First-principles data

Within PBEsol on r²SCAN geometries, scandium on the copper sublattice at the γ_us configuration for (110) slip by 1/2[11̄0] in copper in Fm3̄m, No. 225 (remark: not checked against measurements; the reference site may not be converged) is found to have a segregation energy at the site closest to the fault plane (negative = bound) of -0.255 eV. Within r²SCAN (VASP), B interstitial at the (111) ISF in ruthenium metal in Fm3̄m, No. 225 (remark: not checked against measurements) is found to have a defect–fault interaction energy at the energetically preferred fault site, negative if attractive of 0.931 eV and a ΔE_seg (most favorable site near the fault, negative = segregation favored) of 0.082 eV. Within PBEsol on rescaled r²SCAN geometries (VASP), Re_Al at the ISF on the (111) plane in aluminum in Fm3̄m, No. 225 (remark: not checked against measurements; the reference site may not be converged) is found to have a segregation energy at the site closest to the fault plane (negative = bound) of 0.079 eV and a ΔE_seg (most favorable site near the fault, negative = segregation favored) of -0.096 eV. Interstitial H at the intrinsic stacking fault on (111) in Pt in Fm-3m was studied in PBEsol on r²SCAN geometries (remark: not checked against measurements), where its defect–fault interaction energy at the energetically preferred fault site, negative if attractive equals -0.109 eV. Within RPBE on r²SCAN geometries, magnesium on the molybdenum sublattice at the γ_us configuration for (110) slip by 1/2[11̄1] in molybdenum in Im3̄m, No. 229 (remark: not checked against measurements) is found to have a segregation energy at the site closest to the fault plane (negative = bound) of -0.344 eV. Chromium on the silver sublattice at the γ_us configuration for (111) slip by 1/6[112̄] in elemental silver in Fm3̄m, No. 225 was studied in RPBE on r²SCAN geometries (remark: not checked against measurements), where its segregation energy at the site closest to the fault plane (negative = bound) equals 0.017 eV and its ΔE_seg (most favorable site near the fault, negative = segregation favored) equals 0.000 eV. Interstitial K at the extrinsic stacking fault on (111) in Si in Fd-3m (charge +1) was studied in HSE06 on r²SCAN geometries (VASP) (remark: not checked against measurements), where its segregation energy at the most favorable site in or next to the fault (negative if bound) equals -1.561 eV. Te replacing P at the coherent twin interface with (111) twin plane in indium(III) phosphide in F4̄3m, No. 216 (a rotation twin, charge +1) was studied in PBEsol on rescaled r²SCAN geometries (VASP) (remark: not checked against measurements; uncertain by about 0.005 eV from the potential step across the fault), where its dopant segregation energy at the site closest to the fault plane, taken from the side of the polar fault with the lower dopant energy, negative values meaning segregation is favored equals -0.007 eV. TiSi₂(111) (Strukturbericht C54, Si termination) with N on one top-plane Si site (axes a < b < c, N relaxes off the site) was studied in BEEF-vdW on rescaled rev-vdW-DF2 geometries (remark: the same calculation in rev-vdW-DF2 missed its lab check on pure metals; the clean surface is partly reconstructed; reference state: metastable, as a structure with a displaced host atom lies lower), where its ΔE_seg (this site minus the equivalent site at 4.4 Å depth) equals -2.16 eV. C replacing N at the I_1 fault, (0001) plane, in aluminum nitride in P6₃mc, No. 186 (charge -1) was studied in HSE06 on r²SCAN geometries (remark: not checked against measurements), where its dopant segregation energy at the site closest to the fault plane, taken from the side of the polar fault with the lower dopant energy, negative values meaning segregation is favored equals 0.016 eV and its dopant segregation energy at the most favorable site near the fault, taken from the side of the polar fault with the lower dopant energy, negative values meaning segregation is favored equals 0.000 eV. Within r²SCAN (VASP), P replacing Ge at the coherent twin interface with (111) twin plane in germanium in Fd3̄m, No. 227 (charge 0, with its carrier, as in a heavily doped crystal) (remark: not checked against measurements) is found to have a segregation energy at the site closest to the fault plane (negative = bound) of -0.029 eV and a ΔE_seg (most favorable site near the fault, negative = segregation favored) of -0.035 eV. Pd replacing W at the coherent twin interface with (112) twin plane in tungsten in Im3̄m, No. 229 was studied in RPBE on r²SCAN geometries (remark: not checked against measurements), where its segregation energy at the site closest to the fault plane (negative = bound) equals -0.423 eV and its ΔE_seg (most favorable site near the fault, negative = segregation favored) equals -0.678 eV. B on C's site at the intrinsic stacking fault on (111) in SiC in F-43m (charge -1) was studied in HSE06 on r²SCAN geometries (VASP) (remark: not checked against measurements; uncertain by about 0.01 eV from the potential step across the fault), where its dopant segregation energy at the site closest to the fault plane, taken from the side of the polar fault with the lower dopant energy, negative values meaning segregation is favored equals 0.063 eV and its dopant segregation energy at the most favorable site near the fault, taken from the side of the polar fault with the lower dopant energy, negative values meaning segregation is favored equals -0.039 eV. Ni-terminated δ-Ni₂Si(100) with Ga substituted for one Si atom 3.1 Å below the surface (axes b < a < c) was studied in BEEF-vdW on rescaled rev-vdW-DF2 geometries (remark: the same calculation in rev-vdW-DF2 missed its lab check on pure metals), where its ΔE_seg (this site minus the equivalent site at 3.5 Å depth) equals 0.05 eV. Ni on Ru's site at the antiphase boundary on (112) in RuAl in Pm-3m (with a shift of 1/2[11-1], after sliding sideways from the ideal structure) was studied in PBEsol on r²SCAN geometries (remark: not checked against measurements), where its segregation energy at the site closest to the fault plane (negative = bound) equals 0.234 eV and its ΔE_seg (most favorable site near the fault, negative = segregation favored) equals 0.247 eV. Within RPBE on r²SCAN geometries, Pd on Rh's site at the intrinsic stacking fault on (111) in Rh in Fm-3m (remark: not checked against measurements) is found to have a segregation energy at the site closest to the fault plane (negative = bound) of -0.028 eV. the MnP-type RhSi(011) slab with one Hf-for-Si substitution 1.4 Å from its Si-terminated surface (axes b < a < c) was studied in BEEF-vdW on rescaled rev-vdW-DF2 geometries (remark: the same calculation in rev-vdW-DF2 missed its lab check on pure metals; a whole plane shifted sideways, so it may depend on the slab's size; reference state: a whole plane shifted sideways, so it may depend on the slab's size), where its ΔE_seg (this site minus the equivalent site at 4.2 Å depth) equals -0.16 eV. Sb replacing Ga at the coherent twin interface with (111) twin plane in gallium(III) arsenide in F4̄3m, No. 216 (a rotation twin, charge 0) was studied in PBEsol on rescaled r²SCAN geometries (VASP) (remark: not checked against measurements), where its segregation energy at the site closest to the fault plane (negative = bound) equals -0.077 eV and its ΔE_seg (most favorable site near the fault, negative = segregation favored) equals -0.182 eV. Within r²SCAN, Li_i at the I2 fault lying in the (0001) plane in zinc(II) oxide in P6₃mc, No. 186 (charge +1) (remark: not checked against measurements) is found to have a minimum segregation energy over sites in the planar fault, for the side of the polar fault on which the defect has the lower energy, negative if bound to the fault of -0.232 eV. Li_Os at the (0001) I2 stacking fault in osmium in P6₃/mmc, No. 194 was studied in PBEsol on r²SCAN geometries (remark: not checked against measurements; the reference site may not be converged), where its segregation energy at the site closest to the fault plane (negative = bound) equals -0.385 eV. Within PBEsol on r²SCAN geometries, Ti on Ni's site at the antiphase boundary on (112) in NiAl in Pm-3m (with a shift of 1/2[11-1]) (remark: not checked against measurements; may be too low, as whole planes slid; this method finds another magnetic state) is found to have a segregation energy at the site closest to the fault plane (negative = bound) of -1.163 eV. Cu substituting for Sc at the (111) superlattice intrinsic stacking fault (SISF) in scandium trialuminide in Pm3̄m, No. 221 (with a shift of 1/3[-1-12]) was studied in PBEsol on r²SCAN geometries (remark: not checked against measurements; a lower structure may be missing), where its segregation energy at the site closest to the fault plane (negative = bound) equals -0.422 eV. Antimony on the niobium sublattice at the γ_us configuration for (110) slip by 1/2[11̄1] in niobium metal in Im3̄m, No. 229 was studied in PBEsol on r²SCAN geometries (remark: not checked against measurements), where its segregation energy at the site closest to the fault plane (negative = bound) equals -0.071 eV. Si replacing Ga at the coherent twin interface with (111) twin plane in gallium antimonide in F4̄3m, No. 216 (a rotation twin, charge +1) was studied in r²SCAN (remark: not checked against measurements), where its dopant segregation energy at the site closest to the fault plane, taken from the side of the polar fault with the lower dopant energy, negative values meaning segregation is favored equals -0.007 eV and its dopant segregation energy at the most favorable site near the fault, taken from the side of the polar fault with the lower dopant energy, negative values meaning segregation is favored equals -0.010 eV. Within RPBE on r²SCAN geometries, phosphorus on the iridium sublattice at the γ_us configuration for (111) slip by 1/6[112̄] in iridium in Fm3̄m, No. 225 (remark: not checked against measurements; a lower structure may be missing) is found to have a segregation energy at the site closest to the fault plane (negative = bound) of -0.438 eV. Within r²SCAN+rVV10 on rescaled rev-vdW-DF2 geometries, the Hf_Ni defect 0.3 Å beneath the Ni/Si-terminated (111) surface of NiSi (axes b < a < c, Hf relaxes off the site) (remark: the same calculation in rev-vdW-DF2 missed its lab check on pure metals; reference state: metastable, as a structure with a displaced host atom lies lower) is found to have a ΔE_seg (this site minus the equivalent site at 4.0 Å depth) of -1.84 eV. the Hf_Co defect 3.0 Å beneath the Co/Si-terminated (100) surface of CoSi was studied in r²SCAN+rVV10 on rescaled rev-vdW-DF2 geometries (remark: the same calculation in rev-vdW-DF2 missed its lab check on pure metals; the slab may have a lower magnetic state), where its ΔE_seg (this site minus the equivalent site at 4.3 Å depth) equals -1.19 eV. Cl substituting for one Mo atom at a depth of 1.7 Å in Si-terminated hexagonal MoSi₂(101̄1) (Cl relaxes off the site) was studied in BEEF-vdW on rescaled rev-vdW-DF2 geometries (remark: the same calculation in rev-vdW-DF2 missed its lab check on pure metals; a host atom moved far off its site; metastable, as a structure with a displaced host atom lies lower; reference state: a host atom moved far off its site), where its ΔE_seg (this site minus the equivalent site at 4.6 Å depth) equals -3.83 eV. Within PBEsol on rescaled r²SCAN geometries (VASP), Sb_As at the ISF on the (111) plane in indium(III) arsenide in F4̄3m, No. 216 (charge 0) (remark: not checked against measurements) is found to have a segregation energy at the site closest to the fault plane (negative = bound) of -0.007 eV. Mg_Al at the ISF on the (111) plane in aluminium phosphide in F4̄3m, No. 216 (charge -1) was studied in r²SCAN (VASP) (remark: not checked against measurements; uncertain by about 0.005 eV from the potential step across the fault), where its dopant segregation energy at the site closest to the fault plane, taken from the side of the polar fault with the lower dopant energy, negative values meaning segregation is favored equals -0.015 eV and its dopant segregation energy at the most favorable site near the fault, taken from the side of the polar fault with the lower dopant energy, negative values meaning segregation is favored equals -0.019 eV. Zr_Hf at the (0001) I2 stacking fault in hafnium in P6₃/mmc, No. 194 was studied in RPBE on r²SCAN geometries (remark: not checked against measurements), where its segregation energy at the site closest to the fault plane (negative = bound) equals -0.017 eV. Within PBEsol on r²SCAN geometries, Mg on In's site at the I2 stacking fault on (0001) in InN in P63mc (charge -1) (remark: not checked against measurements) is found to have a dopant segregation energy at the site closest to the fault plane, taken from the side of the polar fault with the lower dopant energy, negative values meaning segregation is favored of 0.109 eV and a dopant segregation energy at the most favorable site near the fault, taken from the side of the polar fault with the lower dopant energy, negative values meaning segregation is favored of 0.025 eV.